Calculations on β-Si₃N₄(101̄0) terminated by 4.5 NH₂ and 4.5 NH per nm², after substitution of 4.5 NH₂ per nm² by F (1.32 nm² cell) with r2SCAN+rVV10 yield a no. of broken back bonds (whole cell) of 0.
Calculations on the initially clean α-Al₂O₃(0001) surface with 2.9 O atoms per nm² each replaced by 2 Br (1.37 nm² cell) with r2SCAN+rVV10 (remark: a rebuilt layer, which a real surface needn't reach) yield a no. of broken back bonds (whole cell) of 5.